First-principles data

[r2SCAN on r2SCAN+rVV10 geometries] Si0.5Ge0.5(100) with every Si–Ge dimer saturated by OH (on Si) and H (on Ge), adjacent dimers in a row oppositely oriented, adsorbed product of the step O-H* + AlMe3 → O-AlMe2* + CH4, surface coverage 0.82 nm⁻² (remark: one random arrangement of the alloy; the product may have lower forms): shift of the vacuum level by the adsorbate (relative to the adsorbate-free surface) = -0.10 eV
[r2SCAN on r2SCAN+rVV10 geometries] hydroxylated monoclinic ZrO2(-111), with 4.5 bridging OH per nm², intact adsorbed HF, coverage 0.75 per nm² (remark: at best metastable, as a reacted form is lower): shift of the vacuum level by the adsorbate (relative to the adsorbate-free surface) = -0.04 eV
[r2SCAN on r2SCAN+rVV10 geometries] hydroxylated α-Al2O3(0001) termination with 15.3 μ-OH/nm², intact adsorbed W(NtBu)2(NMe2)2, surface coverage 0.73 nm⁻²: shift of the vacuum level by the adsorbate (relative to the adsorbate-free surface) = -0.07 eV
[r2SCAN on r2SCAN+rVV10 geometries] am-HfO2 with a surface OH concentration of 6.7 per nm², intact adsorbed tBuOH, surface coverage 0.84 nm⁻² (remark: one small patch, and a learned potential made the glass): shift of the vacuum level by the adsorbate (relative to the adsorbate-free surface) = -0.42 eV
[r2SCAN on r2SCAN+rVV10 geometries] bare (110) face of GaAs, intact adsorbed Cl2, surface coverage 0.74 nm⁻² (remark: at best metastable, as a reacted form is lower): shift of the vacuum level by the adsorbate (relative to the adsorbate-free surface) = 0.50 eV
[r2SCAN on r2SCAN+rVV10 geometries] α-cristobalite SiO2(101) with 4.9 F per nm², intact adsorbed AlMe2(OiPr), coverage 0.61 per nm²: shift of the vacuum level by the adsorbate (relative to the adsorbate-free surface) = -0.87 eV
[r2SCAN on r2SCAN+rVV10 geometries] OH- and H-passivated Ge(100)-2×1 (one of each per dimer, OH lining one side of the row and H the other), reacted ZrCl4 (split into Cl3HOZr (with OH from the slab, on O) and Cl (on Ge)), surface coverage 0.78 nm⁻² (remark: other products may be lower): shift of the vacuum level by the adsorbate (relative to the adsorbate-free surface) = 0.96 eV
[r2SCAN on r2SCAN+rVV10 geometries] 4H-SiC(0001) with each outermost Si capped by one OH, intact adsorbed Zr(NMe2)4, surface coverage 1.02 nm⁻² (remark: an idealized termination; at best metastable, as a reacted form is lower): shift of the vacuum level by the adsorbate (relative to the adsorbate-free surface) = -0.46 eV